First-principles data

- monolayer MoS₂ with 5.7 H per nm² adsorbed, 1.40 nm² slab cell: r²SCAN+rVV10 (remark: a rebuilt layer, which a real surface needn't reach; from a provisional projection; its electronic state is in doubt) arithmetic mean of the H-S ICOHP over added H atoms bonded to 1 S -6.92 eV, avg. H-S bond order from ICOBI, added H on 1 S 0.88